Simulation summary

When trigonal Al3As2Sb (11-20) in #156 (4.2 Å thick layer) is calculated with GGA-PBE, the mean nearest-neighbour distance is 2.461 Å, the film thickness measured between the outermost atomic centers is 2.998 Å and the shortest nearest-neighbor distance is 2.417 Å.